Computed values

Within r2SCAN+rVV10, the band of the antisymmetric deformation of SiH3 bonded to Sn (2 modes per cell) at the reacting site after the step SiH4(g) → SiH3* + H* (at the two atoms of one dimer (bare Si and bare Sn)) on clean Si(001)-2×1 (2.4 nm² cell) (remark: the product may have lower forms) is found to have a harmonic wavenumber (intensity-weighted mean) of 937 cm-1 and a harmonic wavenumber with D in place of H of 671 cm-1.